We ran r²SCAN on a (110) slab of GdRu2Si (space group Cmcm, orthorhombic) and found that its work function Φ is 3.51 eV.

When La3SbTe3 (space group P213, cubic) is calculated with r2SCAN+rVV10, the atomic volume is 32.2 Å3/atom.

When olivine MgMnGeO4 is calculated with r2SCAN+U, the oxygen evolution overpotential η is 0.61 V, the Gibbs free energy change for converting adsorbed OH to adsorbed O is 1.84 eV, the OH adsorption free energy is 0.53 eV and the abs(ΔG_O* − ΔG_OH* − 1.6 eV) is 0.24 eV.

When LaY3N4 (space group P4/nmm, tetragonal) is calculated with GGA-PBEsol, the G-modulus is 88 GPa and the modulus of elasticity is 215 GPa.

When LaCoGa (space group Pnma, orthorhombic) is calculated with r²SCAN, the ΔHf is -0.37 eV per atom.

We ran r2SCAN+rVV10 on CdBeS2 (space group I-42d, tetragonal) and found that its atomic volume is 18.8 Å3/atom.

When CaEr3Ir7Si7 (space group P4/nmm, tetragonal) is calculated with r²SCAN, the bulk modulus is 141 GPa.

When CsIrPtSiAs (space group Imm2, orthorhombic) is calculated with GGA-PBEsol, the atomic volume is 23.3 Å3/atom.

When Ba3Ca4H12BrCl (space group P-6) is calculated with r²SCAN, the magnetization M is 0.00 μB/atom.

We ran r2SCAN+rVV10 on Cs3K2In(CN2)3 (space group P1, triclinic) and found that its calculated energy gap is 2.46 eV.

When a (111) slab of FeSn4 (space group P4/mmm, tetragonal) is calculated with r²SCAN, the work function Φ is 4.22 eV.

We ran r²SCAN on interstitial Cu in Gd2Mo3O12 (space group Pba2) and found that its Cu binding energy (one added atom) is -2.15 eV, its relaxation volume of one Cu interstitial is -9.5 Å3 and its change in the cell's net magnetic moment due to a single copper interstitial is 1 μB.

We ran r2SCAN+rVV10 on In2SiO5 (space group C2/c, monoclinic) and found that its theoretical density is 5.67 g/cm^3, its energy above the convex hull of competing phases is 19 meV per atom and its cohesive energy per atom is 5.38 eV per atom.

When La3Ni (space group Cmcm) is calculated with r²SCAN, the theoretical density is 6.50 g/cm^3 and the cohesive energy per atom is 4.25 eV per atom.

When Hg3Ga2Sn6I14Br2Cl8 (space group P-1, triclinic) is calculated with r²SCAN, the magnetization M is 0.00 μB/atom.

We ran r2SCAN+rVV10 on Ag3NbTe4 (space group P-43m, cubic) and found that its calculated energy gap is 1.18 eV.

When a (112) slab of CaCoGa5 (space group P4/mmm, tetragonal) (nonmagnetic calculation) is calculated with r²SCAN, the work function Φ is 3.83 eV.

When Zn16Sn16BiAs8P23 (space group P2) is calculated with r2SCANh, the calculated fundamental gap including spin–orbit effects is 1.24 eV, the theoretical density is 4.94 g/cm^3 and the energy above the convex hull of competing phases is 14 meV per atom.

We ran r²SCAN on La3MnSi5 (space group P-62c, hexagonal) and found that its maximum local moment m_max is 3.26 μB, its saturation magnetisation μ_0M_s is 0.00 T, its magnitude of the spin polarisation P at the Fermi energy is 0.00 % and its energy advantage of parallel spin alignment over the best alternative arrangement is -18 meV per magnetic atom.

We ran r2SCAN+rVV10 on Mg2CdS3 (space group Cmc21) and found that its theoretical density is 3.07 g/cm^3, its energy above the convex hull of competing phases is 31 meV per atom and its cohesive energy per atom is 3.72 eV per atom.

We ran r²SCAN on HfTeS (space group Pnma, orthorhombic) and found that its magnetization M is 0.00 μB/atom.

When PtTiS4 (space group P-3m1, trigonal) (carriers: electrons) is calculated with HSE, the HSE06 conduction-band effective mass in the light-mass direction is 0.57 m_0, the largest principal electron effective mass (HSE06) is 12.48 m_0, the assured electron DOS mass mde calculated with the HSE06 hybrid functional is 3.36 m_0, the electron Fermi-surface complexity factor calculated with the HSE06 hybrid functional is 8, the assured Nv*K* for electrons (HSE06) is 8 and the min[E_CB2(k) − E_CB1(k)] for k near the CBM (HSE06) is 1.33 eV.

When BaSr3O4 (space group Pm-3m) is calculated with HSE, the calculated energy gap is 3.93 eV.

When Tl4In3AlS8 (space group Cc, monoclinic) is calculated with r2SCAN+rVV10, the magnetization M is 0.00 μB/atom.

When cobalt(II) pyrovanadate (Co2V2O7) (space group P-1, triclinic) is calculated with HSE, the calculated energy gap is 2.46 eV.

We ran the study of a defect (r2SCAN+rVV10, against HSE06's band edges) on Se on Br's site in HgZnBr4 (space group I-4) and found that its formation energy of the defect with the Fermi level at mid-gap, under growth conditions that favour it is 1.27 eV.

When LiRh2O4 (space group Pmn21) is calculated with r²SCAN, the theoretical density is 6.38 g/cm^3, the energy above the convex hull of competing phases is 7 meV per atom, the cohesive energy per atom is 4.63 eV per atom and the density of states at the Fermi level is 0.37 per eV per atom.

We ran r²SCAN on a (110) slab of Mo5PtGe2 (space group I4/mcm, tetragonal) and found that its surface energy σ is 2.20 J m-2.

We ran the study of a defect (r2SCAN, against HSE06's band edges) on a F interstitial defect in La2MoO6 (space group I41/acd, tetragonal) and found that its formation energy of the defect with the Fermi level at mid-gap, under growth conditions that favour it is 1.78 eV and its F_i formation energy (EF at midgap, elemental F reference) is -1.51 eV.

When Rb6AlSb3 (space group P21/m, monoclinic) is calculated with r2SCAN+rVV10, the ΔHf is -0.57 eV per atom.

We ran r2SCAN+rVV10 on a (100) slab of arsenic anhydride (As2O5) (space group P41212, tetragonal) and found that its E_vac − E_VBM is 9.36 eV.

We ran r²SCAN on Li6SrMg4Si2Te2Se2 (space group R-3m, rhombohedral) and found that its magnetization M is 0.00 μB/atom.